| Crystal | Space group | Theory | Result |
|---|---|---|---|
| monoclinic Ag1 Li1 Pu1 S3 | P2<sub>1</sub>/m, No. 11 | r2SCAN meta-GGA | nearest neighbours (Ag–S) 2.52 Å; nearest neighbours (Li–S) 2.54 Å; nearest neighbours (Pu–S) 2.59 Å |
| tetragonal Ge2 Rh1 Ru1 Yb1 | I-4m2, No. 119 | r2SCAN meta-GGA | electrons per atom (filled shells, Yb 5d) 1.7; band centre from the Fermi level (filled shells, Yb 5d) -4.01 eV; electrons per atom (filled shells, Yb 4f) 13.6; band centre from the Fermi level (filled shells, Yb 4f) -0.54 eV; electrons per atom (filled shells, Ru 4d) 7.5; band centre from the Fermi level (filled shells, Ru 4d) -2.31 eV |